Computed values

r2SCAN predicts that the (11-20) face of ZnIr3 (P-6m2, #187) (6.8 Å thick film) has an electronic DOS in a window of about ±0.2 eV centered on the Fermi energy of 1.276 states/eV per atom.

PBEsol gives Rh incorporated on the W sublattice in hexagonal tungsten disilicide (1 out of 9) a calculated gap between the highest occupied and lowest unoccupied levels of 0.000 eV.

HSE06 gives the (001) face of CuMo5Nb6 (Immm, #71) (13.5 Å thick film) (remark: doubtful: it includes the strain energy of another functional's geometry) a γ_surf of 2.98 J/m2.

optB88-vdW predicts that a two-dimensional crystal of Ge2SnF8 (C2/m, #12) (2 monolayers) has an average electron effective mass of 0.99 m0.

PBEsol gives the (110) face of Ni7Pt3 (Pmm2, #25) (6.3 Å thick film) an electronic DOS in a window of about ±0.2 eV centered on the Fermi energy of 1.793 states/eV per atom, an electron spin polarization in an energy window around EF of -71.32 % and a largest atomic spin magnetic moment of 0.858 Bohr magnetons.

PET-OMat-S (machine-learned potential) predicts that the (10-11) face of Ag2Pt3 (R-3m, #166) (9.6 Å thick film) has a γ_surf of 1.41 J/m2.

HSEsol gives FeRh4 (I4/mmm) (remark: not the ground state) a calculated band gap of 0.00 eV.

HSE06 predicts that the (0001) face of Zr4Mg3 (P63/m, #176) (7.5 Å thick film) has a vacuum work function of 3.98 eV.

PBEsol gives the (001) face of RuMn5Nb6 (Immm, #71) (19.4 Å thick film) a mean nearest-neighbour (NN) spacing of 2.575 angstrom, a height difference between the highest and lowest nuclei in the film of 17.36 angstrom and a separation of the closest pair of atoms of 2.426 angstrom.

r2SCAN predicts that a film, in (111) orientation, of Mg8SiSn3 (film thickness ~12 Å) has a calculated band gap of 0.59 eV.

PBEsol predicts that a neutral Zr vacancy (site 1 of 3) in TiZr6C7 (R-3m, #166) (42-atom supercell, elemental reference states) has an E_form of 9.52 eV.

r²SCAN+rVV10 gives PtCdGe (Pnma, #62) an electronic DOS in a window of about ±0.4 eV centered on the Fermi energy of 0.309 states/eV per atom.

PET-OMat-S (machine-learned potential) gives Zr incorporated on the Ta sublattice in CuCo2Ta (P4/mmm, #123) (1 out of 8) a substitutional energy of -0.35 eV.

PET-MAD-S 1.6+D3(BJ) (machine-learned potential) gives HfCu2SSe2 (C2/m, #12) (remark: without LO-TO splitting) an ω_max(Γ) of 334 cm-1.

r2SCAN predicts that Bi substituting for Sn in Cu2CoSnSe4 (I-42m) (1 in 4) has a calculated gap between the highest occupied and lowest unoccupied levels of 0.000 eV.

HSE06 predicts that Ga9La3Mg2 (C2/m, #12) has an electronic DOS in a window of about ±0.4 eV centered on the Fermi energy of 0.298 states/eV per atom.

PBEsol gives the (001) surface of Au3Cu2 (C2/m) (4.5 Å film) (remark: doubtful: the k-mesh, or the interpolation on it, may be too coarse) an electronic DOS in a window of about ±0.2 eV centered on the Fermi energy of 0.273 states/eV per atom.

vdW-DF-cx predicts that a neutral Rh vacancy in Rh6BSn4 (P63/mmc, #194) (supercell size: 44 atoms) has an electronic DOS in a window of about ±0.4 eV centered on the Fermi energy of 0.316 states/eV per atom.

r²SCAN+SOC predicts that the (100) face of Nb5HfC4 (C2/m, #12) (6.6 Å thick film) has a γ_surf of 2.28 J/m2.

r²SCAN+rVV10 gives the (100) face of Ni3PtCr (C2/m, #12) (12.7 Å thick film) a vacuum work function of 4.55 eV.

PBEsol gives the (110) face of PdCo5 (P4/mmm, #123) (7.2 Å thick film) an electronic DOS in a window of about ±0.2 eV centered on the Fermi energy of 1.226 states/eV per atom and a largest atomic spin magnetic moment of 1.912 Bohr magnetons.

HSE06 predicts that the (11-20) face of Al5Co (P-3m1, #164) (8.4 Å thick film) (remark: doubtful) has a vacuum work function of 3.88 eV.

PBEsol gives Ni2Ti (P63/mmc, #194) an electronic DOS in a window of about ±0.4 eV centered on the Fermi energy of 1.355 states/eV per atom, a Hill-averaged shear modulus GH of 72.38 GPa, a modulus of elasticity (Hill average) of 194.1 GPa, an elastic stiffness c11 of 337.4 GPa, an elastic stiffness c12 of 144.9 GPa and an elastic stiffness c13 of 128.0 GPa.

PBEsol predicts that As substituting for S (site 3 of 4) in Ca2GeS4 (P21) (1 in 16) has a M_tot per cell of 1 Bohr magnetons and a largest atomic spin magnetic moment of 0.353 Bohr magnetons.

r²SCAN+rVV10 predicts that Ni3Pt2 (I4/mmm, #139) has a magnetization M of 0.61 μB per atom.

HSE06 predicts that Cd incorporated on the Mg sublattice (site 2 of 3) in Pt6Mg5Ca (Cmmm, #65) (1 out of 15) has an electronic DOS in a window of about ±0.4 eV centered on the Fermi energy of 0.197 states/eV per atom.

revTPSS predicts that a neutral Ce vacancy in CeIrSb (Pnma) (24-atom cell, from the pure elements) (remark: doubtful: it includes the strain energy of another functional's geometry) has an E_form of 4.23 eV.

r2SCAN gives neutral Cu on the Se site in CuKSe (P63/mmc, #194) (supercell size: 24 atoms) (remark: doubtful: the moment doesn't fit the electron count, so bands are partly filled on this k-mesh) a M_tot per cell of 0.556 Bohr magnetons and a largest atomic spin magnetic moment of 0.056 Bohr magnetons.

rev-vdW-DF2 predicts that a two-dimensional crystal of AgP2BiSe6 (R-3, #148) (2 monolayers) has an ionization energy of 5.67 eV.

PBEsol predicts that Pb substituting for Hf (8-fold site) in Hf5Ge3 (P63/mcm) (1 in 20) has an electronic DOS in a window of about ±0.4 eV centered on the Fermi energy of 0.539 states/eV per atom.

r²SCAN+rVV10 gives Nb4CoAs (P4/mcc) a volume of 16.2 Å^3/atom.

PBEsol predicts that neutral Ge on the Tl site in Cu2Tl2GeTe4 (Fmm2, #42) (36-atom supercell, elemental reference states) has an E_form of 1.02 eV.